Calculated properties

compound	symmetry	case	theory	remark	result
In$_5$AlAs$_6$	R3	neutral As vacancy (site 3 of 4), 48-site supercell	TM	-	calculated maximum gap around the Fermi energy 0.853 eV; calculated HOMO-LUMO energy gap ΔE$_{HL}$ 0.000 eV
w-indium nitride	-	-	vdW-DF-cx	-	calculated HOMO-LUMO energy gap ΔE$_{HL}$ 0.000 eV
Li2PtAl	F-43m	neutral Li-on-Pt antisite, 64-atom cell	HSE03	-	density of states within about 0.4 eV of the Fermi energy 0.315 states/eV per atom
BaAuZn$_2$Ga	Fmm2	-	r²SCAN+D4	-	density of states within about 0.4 eV of the Fermi energy 0.464 states/eV per atom
Sr4Ru2CoNiSi4	I-42m	-	HSE12s	-	calculated band-gap energy 0.00 eV
Ag$_2$Al (010)	P2$_1$/m	slab thickness = 6.0 Å	DFT (r2SCAN)	-	workfunction 4.13 eV
A15 V$_3$Au	-	Al on the vanadium site, site fraction 1/24	DFT (r2SCAN)	-	a-axis lattice constant 4.845 Å; avg. dopant–NN distance (14 neighbors) 2.836 Å; volume change per atom 0.275 %
Pd$_3$Se$_2$ (0001)	R32	slab thickness = 13.0 Å	DFT (PBEsol)	-	average nearest-neighbour interatomic distance 2.492 Å; height difference between the highest and lowest nuclei in the film 11.50 Å; minimum interatomic distance 2.432 Å
LiNbO3-type ZnGeO3	R3c	Si substituting for Zn, 1 in 8	DD-r²SCANH	-	calculated maximum gap around the Fermi energy 2.929 eV; calculated HOMO-LUMO energy gap ΔE$_{HL}$ 2.929 eV
Au$_4$GaSnSb$_2$ (100)	I4/mmm	slab thickness = 11.2 Å	DFT (LDA)	-	workfunction 4.82 eV
germanium selenide	Cm	neutral Ge vacancy (3-fold site), 30-site supercell	DFT (r2SCAN)	-	average outward displacement of the defect's nearest neighbors 0.032 Å; displacement d$_{max}$ of the most displaced host atom 0.875 Å
Sr$_2$AlGeAs	P2$_1$/m	-	GW (G₀W₀@r²SCAN)	-	calculated minimum direct band gap 0.930 eV
PtAu	P4/nmm	neutral Au-on-Pt antisite defect, 36-site supercell	r²SCAN+D3(BJ)-ATM	-	density of states within about 0.4 eV of the Fermi energy 0.737 states/eV per atom
TiV$_2$Se$_6$	C2/m	2D slab, 2L	HISS	-	calculated band-gap energy 0.00 eV
Zr$_3$Ga$_3$Al	-	(100)-oriented slab, about 10 Å thick, orientation given in the ordered crystal's axes, with indium in place of the outermost aluminum	vdW-DF2	-	density of states within about 0.2 eV of the Fermi energy 0.489 states/eV per atom
sodalite-type zinc oxide	-	neutral O vacancy, 24-atom cell, Zn-rich growth conditions	PET-OMat-S (machine-learned potential)	-	formation enthalpy 1.02 eV
KAsS$_3$	P1	Cl on the S site (2-fold site), site fraction 1/18	r²SCAN+D3(BJ)	-	substitution energy E$_{sub}$ 0.17 eV
Y$_3$NiCu$_2$Al$_3$ (10$\bar{1}$0)	P$\bar{6}$2m	slab thickness = 12.0 Å	DFT (PBEsol)	-	workfunction 3.07 eV
FePt5	P-62m	(10-10) surface, 12.4 Å film	PBEsol+DMFT	-	maximum dynamically screened moment of a d shell in the paramagnetic state 2.989 μB; maximum short-time (τ = 0) d-shell moment 3.114 μB
Rb2LiRhBr6	P-3m1	(10-10) surface, 6.3 Å film	hybrid DFT (HSE06)	-	ionization potential 6.32 eV
La$_4$AsTe$_3$	I4/mmm	-	DFT (PBEsol)	-	C$_{33}$ 161.1 GPa; C$_{44}$ 15.25 GPa; Poisson's ratio ν$_H$ in the Hill approximation 0.293
Hf2RuGe2	P4/mbm	-	MS-PBEl	doubtful: it includes the strain energy of another functional's geometry	ΔE$_f$ -0.75 eV atom⁻¹
epsilon-indium monoselenide	-	Bi on the Se site (site 1 of 2), site fraction 1/16	PBEsol+D3	doubtful	total magnetic moment per cell 0.279 μB; maximum atom-resolved spin moment 0.035 μB
Mg$_{14}$NiSn	Amm2	neutral Mg vacancy (site 1 of 7), 32-site supercell	r²SCAN+rVV10	-	density of states within about 0.4 eV of the Fermi energy 0.378 states/eV per atom
Mn2NiO8	P-3	sheet, 1 layer	rVV10	-	ionization potential 7.83 eV
MgPb$_4$S$_2$Se$_3$ (11$\bar{2}$0)	R3m	slab thickness = 8.3 Å	HISS+SOC	doubtful: the cells may differ in a second way, such as a distortion that only some of them made, so their differences needn't come from the stated change	calculated band-gap energy 1.92 eV
CsAgTeCl$_6$	P312	-	DFT (PBEsol)	-	average volume per atom 34.6 Å³/atom
SrIn$_8$ (100)	I4/mmm	slab thickness = 4.9 Å	BEEF-vdW	-	workfunction 4.24 eV
AgNbSe3	Cmcm	-	DFT (PBEsol)	-	average volume per atom 20.5 Å³/atom
wurtzite CdSe	P63mc	Ti substituting for Cd, 25% Ti	DFT (r2SCAN)	-	total magnetic moment per cell 1.98 μB; maximum atom-resolved spin moment 1.634 μB
B4As3P	P-43m	-	LAK	-	average volume per atom 13.5 Å³/atom
WFe$_4$Zn	F$\bar{4}$3m	Mn on the Fe site, site fraction 1/16	PET-OMat-S (machine-learned potential)	-	substitution energy E$_{sub}$ 0.01 eV